Task: estimate the r²SCAN+U+rVV10 result for MnNbOF5·4H2O [P2_1].
Answer: mean Bader charge (Mn) 1.63 e, mean Bader charge (Nb) 3.01 e, mean Bader charge (O) -1.20 e, mean Bader charge (H) 0.63 e and mean Bader charge (F) -0.74 e

Q: What does r2SCAN meta-GGA give for thallium hexafluoroarsenate (TlAsF6) [R-3]?
A: The mean Bader charge (Tl) is 0.96 e, the mean Bader charge (As) is 3.26 e and the mean Bader charge (F) is -0.70 e.

Task: estimate the r2SCAN meta-GGA result for Sc4Pt5 [P63/mcm].
Answer: mean Bader charge (Sc) 1.66 e and mean Bader charge (Pt) -1.33 e

Task: estimate the r2SCAN meta-GGA result for InAg2Cs3F9 [P-3m1].
Answer: mean Bader charge (Cs) 0.92 e, mean Bader charge (Ag) 1.03 e, mean Bader charge (In) 2.16 e and mean Bader charge (F) -0.78 e